DFT results

According to DFT-HSE06, K2MnIn2O6 (C2/m) has a calculated Eg (direct) of 3.92 eV.

According to r²SCAN+rVV10, Cs3OsCl7 (P4/mbm) has an Os spin moment magnitude (with SOC) of 1.10 Bohr magnetons.